Ge$_{2}$O$_{7}$Sc$_{2}$ (space group P2$_{1}$/c, #14)
functional: r2SCAN meta-GGA
theoretical density: 4.26 g/cm^3
ΔE vs. competing phases: 20 meV/atom
atomization energy per atom: 6.00 eV atom⁻¹

niobium nitride (Nb$_{3}$N$_{2}$) (space group Immm, #71)
functional: r2SCAN meta-GGA
theoretical density: 8.23 g/cm^3
ΔE vs. competing phases: 95 meV/atom
atomization energy per atom: 6.83 eV atom⁻¹
density of states at the Fermi level: 0.54 per eV per atom

Nb3Mo2 (space group P-3m1)
functional: r2SCAN+rVV10
theoretical density: 9.02 g/cm^3
ΔE vs. competing phases: 520 meV/atom
atomization energy per atom: 6.06 eV atom⁻¹
density of states at the Fermi level: 1.19 per eV per atom

calcium palladium silicide (Ca$_{3}$PdSi$_{3}$) (space group C2/m, #12)
functional: r2SCAN meta-GGA
theoretical density: 3.41 g/cm^3
ΔE vs. competing phases: 10 meV/atom
atomization energy per atom: 4.17 eV atom⁻¹
density of states at the Fermi level: 0.31 per eV per atom

BNb$_{5}$Si$_{3}$ (space group P6$_{3}$/mcm, #193)
functional: r2SCAN meta-GGA
theoretical density: 6.99 g/cm^3
ΔE vs. competing phases: -6 meV/atom
atomization energy per atom: 6.55 eV atom⁻¹
density of states at the Fermi level: 0.46 per eV per atom

Sc8RuAg2 (space group C2/m)
functional: r2SCAN meta-GGA
theoretical density: 4.76 g/cm^3
ΔE vs. competing phases: 23 meV/atom
atomization energy per atom: 4.28 eV atom⁻¹
density of states at the Fermi level: 0.36 per eV per atom

CoO$_{8}$P$_{2}$Sn (space group P2$_{1}$/m, #11)
functional: r2SCAN+U
theoretical density: 4.28 g/cm^3
ΔE vs. competing phases: 34 meV/atom

bismuth rhodium sulfide (BiRhS) (space group P2$_{1}$3, #198)
functional: r2SCAN+rVV10
theoretical density: 9.79 g/cm^3
ΔE vs. competing phases: -76 meV/atom
atomization energy per atom: 4.34 eV atom⁻¹
measured: density = 9.88 g/cm³ (pyrite-type derivative, 298 K, X-ray density)